Calculated properties

Ti3PbO7 (space group P2_1/m), In-for-Ti substitution (InTi) (site 3 of 3), 1 in 12
functional: r²SCAN
remark: doubtful: the moment doesn't fit the electron count, so bands are partly filled on this k-mesh
total magnetic moment per cell: 0.756 Bohr magnetons
max. atomic spin moment m_s: 0.112 Bohr magnetons

PbCuF6 (space group P-1), Al-for-Cu substitution (AlCu), 1 in 4
functional: GGA-PBEsol
total magnetic moment per cell: 2.074 Bohr magnetons
max. atomic spin moment m_s: 0.661 Bohr magnetons

NiAs-type ScTe, vanadium-for-Sc substitution, 1 in 24
functional: HSE03
total magnetic moment per cell: 2.277 Bohr magnetons
max. atomic spin moment m_s: 2.719 Bohr magnetons

beta-TeO3, P-for-O substitution (PO), 1 in 24
functional: GGA-PBEsol
total magnetic moment per cell: 0.926 Bohr magnetons
max. atomic spin moment m_s: 0.078 Bohr magnetons

orthorhombic AlYO3, Cd-for-Y substitution (CdY), 1 in 8
functional: optB88-vdW
total magnetic moment per cell: 0.943 Bohr magnetons
max. atomic spin moment m_s: 0.099 Bohr magnetons

Ba3Ni2O6 (space group I4/mmm), Co substituting for Ni, 1 in 8
functional: HISS
total magnetic moment per cell: 13 Bohr magnetons
max. atomic spin moment m_s: 3.258 Bohr magnetons

zinc-blende GaP (space group F-43m), Se-for-Ga substitution (SeGa), 1 in 16
functional: r²SCAN
total magnetic moment per cell: 1 Bohr magnetons
max. atomic spin moment m_s: 0.310 Bohr magnetons

hexagonal diamond Si (space group P63/mmc), Au substituting for Si, 1 in 48
functional: TASK
total magnetic moment per cell: 1.001 Bohr magnetons
max. atomic spin moment m_s: 0.135 Bohr magnetons

AlIn6As2Sb5 (space group Cm), neutral missing In atom (VIn) (site 3 of 6), 42-atom cell
functional: r²SCAN
remark: doubtful
total magnetic moment per cell: 0.496 Bohr magnetons
max. atomic spin moment m_s: 0.057 Bohr magnetons

chalcopyrite MgSiP2, Re-for-Si substitution (ReSi), 1 in 8
functional: GGA-PBEsol
total magnetic moment per cell: 0.920 Bohr magnetons
max. atomic spin moment m_s: 0.471 Bohr magnetons

Ta2SrO6 (space group Pnma), Ag-for-Sr substitution (AgSr), 1 in 4
functional: r2SCAN+D3(BJ)-ATM
total magnetic moment per cell: 1 Bohr magnetons
max. atomic spin moment m_s: 0.426 Bohr magnetons

CrIn2ScS6 (space group R3), neutral Sc on the In site (ScIn) (site 1 of 2), 40-atom cell
functional: GGA-PBEsol
total magnetic moment per cell: 12 Bohr magnetons
max. atomic spin moment m_s: 2.658 Bohr magnetons

InRu2Ta (space group P4/mmm), Ge-for-In substitution (GeIn), 1 in 8
functional: r2SCAN+D3(BJ)-ATM
remark: doubtful: the moment doesn't fit the electron count, so bands are partly filled on this k-mesh
total magnetic moment per cell: 1.397 Bohr magnetons
max. atomic spin moment m_s: 0.113 Bohr magnetons

AlCl3 (space group R-3), neutral interstitial Li atom (Li_i), 32-atom cell
functional: r2SCAN+rVV10
remark: doubtful
total magnetic moment per cell: 0.996 Bohr magnetons

B-V2O5 (space group C2/c), Hf substituting for V, 25% Hf
functional: TASK
total magnetic moment per cell: 1 Bohr magnetons
max. atomic spin moment m_s: 0.478 Bohr magnetons

LiNbO3-type TiMgO3 (space group R3c), Br-for-O substitution (BrO), 1 in 24
functional: GGA-PBEsol
total magnetic moment per cell: 1 Bohr magnetons
max. atomic spin moment m_s: 0.248 Bohr magnetons

HPb2PF10 (space group P-1), Sb-for-Pb substitution (SbPb), 1 in 4
functional: rVV10
total magnetic moment per cell: 1 Bohr magnetons

t-ZrO2, Zn-for-Zr substitution (ZnZr), 1 in 8
functional: GGA-PBEsol
total magnetic moment per cell: 2 Bohr magnetons
max. atomic spin moment m_s: 0.224 Bohr magnetons

Al2MgO4 (space group Cmcm), As-for-O substitution (AsO) (next to 4 Al), 1 in 40
functional: r2SCAN+D3(BJ)-ATM
total magnetic moment per cell: 1 Bohr magnetons
max. atomic spin moment m_s: 0.376 Bohr magnetons

zinc-blende MgTe, Br-for-Te substitution (BrTe), 1 in 27
functional: GGA-PBEsol
remark: doubtful: the moment doesn't fit the electron count, so bands are partly filled on this k-mesh
total magnetic moment per cell: 0.725 Bohr magnetons
max. atomic spin moment m_s: 0.011 Bohr magnetons

Zn2SiO4 (space group I-42d), Cd-for-Si substitution (CdSi), 1 in 4
functional: r²SCAN
total magnetic moment per cell: 2 Bohr magnetons
max. atomic spin moment m_s: 0.345 Bohr magnetons

ZnSnMg2O4 (space group Pmm2), Al-for-Zn substitution (AlZn), 1 in 4
functional: HSE06+D3(BJ)
remark: doubtful
total magnetic moment per cell: 0.000 Bohr magnetons
max. atomic spin moment m_s: 0.000 Bohr magnetons

chalcopyrite AlAgTe2, Fe-for-Al substitution (FeAl), 1 in 8
functional: GGA-PBEsol
total magnetic moment per cell: 4.925 Bohr magnetons
max. atomic spin moment m_s: 3.329 Bohr magnetons

AlGa2In4As7 (space group Cm), neutral missing As atom (VAs) (site 1 of 7), 42-atom cell
functional: GGA-PBEsol
remark: doubtful: the moment doesn't fit the electron count, so bands are partly filled on this k-mesh
total magnetic moment per cell: 0.645 Bohr magnetons
max. atomic spin moment m_s: 0.063 Bohr magnetons

high-pressure UO3, Nb-for-U substitution (NbU), 1 in 8
functional: PBEsol+U
total magnetic moment per cell: 1 Bohr magnetons
max. atomic spin moment m_s: 0.554 Bohr magnetons

Zr2N2Se (space group P6_3/mmc), Si-for-N substitution (SiN), 1 in 16
functional: GGA-PBEsol
remark: doubtful
total magnetic moment per cell: 0.221 Bohr magnetons
max. atomic spin moment m_s: 0.036 Bohr magnetons

SnHgAg2Se4 (space group Pmn2_1), vanadium-for-Sn substitution, 1 in 4
functional: r²SCAN
total magnetic moment per cell: 0.998 Bohr magnetons
max. atomic spin moment m_s: 1.220 Bohr magnetons

scheelite-type VYO4 (space group I4_1/a), Ge-for-vanadium substitution (Ge_V), 25% Ge
functional: TASK
total magnetic moment per cell: 1 Bohr magnetons
max. atomic spin moment m_s: 0.142 Bohr magnetons

MoW2S5Te (space group P3m1), neutral missing Mo atom (VMo), 36-atom cell
functional: optB86b-vdW
remark: doubtful: the moment doesn't fit the electron count, so bands are partly filled on this k-mesh
total magnetic moment per cell: 1.637 Bohr magnetons
max. atomic spin moment m_s: 0.237 Bohr magnetons

Be2SSe (space group P-4m2), As substituting for S, 6.25% As
functional: GAM
total magnetic moment per cell: 1 Bohr magnetons
max. atomic spin moment m_s: 0.248 Bohr magnetons

NiTeO4 (space group P2_1/c), N-for-O substitution (NO) (next to 2 Ni and 1 Te), 1 in 24
functional: r2SCAN+rVV10
total magnetic moment per cell: 1 Bohr magnetons
max. atomic spin moment m_s: 1.705 Bohr magnetons

stibnite (Sb2S3), Mo-for-Sb substitution (MoSb) (5-fold site), 1 in 16
functional: r2SCAN+rVV10
total magnetic moment per cell: 3 Bohr magnetons